Computed values

We ran ωB97X-D3(BJ) on gaseous RhF(CO)3⁺ (doublet, cation of: tricarbonylfluororhodium) and found that its zero-point energy is 0.731 eV, its lowest harmonic wavenumber is 79 cm-1 and its highest harmonic wavenumber is 2364 cm-1.
When the reaction AsH3(g) → AsH2* + H* (dissociative adsorption) at two neighbouring top atoms (bare Si and bare Si) on otherwise hydrogen-terminated Si(111) surface (1.15 nm² cell) is calculated with r²SCAN+rVV10, the zero-point correction to the activation barrier (from the adsorbed state) is -0.03 eV, the zero-point correction to the transition-state energy (relative to the separated reactants) is 0.03 eV, the zero-point correction to the adsorption energy before reaction is 0.06 eV and the zero-point correction to the reaction energy (from the separated reactants to the product) is 0.06 eV.
When the gas-phase dissociative ionization e⁻ + BCl2(dmae) → BCl2 + dmae⁺ (rearranged) + 2 e⁻ (dmae: 2-dimethylaminoethoxo) is calculated with PBE0-D3(BJ)//ωB97X-D3(BJ) (remark: not checked against measurements), the thermochemical threshold energy at 0 K is 11.10 eV.
When the aqueous cleavage of the Si-O bond of Si(OSiH3)2(SiH3)-OSiH3 (a cluster model of silicon's native oxide) by acid hydrolysis with H3O⁺ (3 further explicit waters, etchant at 1 mol/L, associative path) is calculated with PBE0-D3(BJ)/SMD//B3LYP-D4 (remark: this method missed its lab check; probably too high, as the hydronium must stay beside the bond), the Gibbs energy of the reactant complex relative to the separated reactants (25 °C) is 42.4 kJ/mol, the Gibbs energy of the intermediate relative to the separated reactants (adduct, 25 °C) is 96.5 kJ/mol, the Gibbs energy of the second transition state relative to the separated reactants (Si-O breaks and H transfer, 25 °C) is 98.4 kJ/mol and the Gibbs energy of the product complex relative to the separated reactants (25 °C) is 49.0 kJ/mol.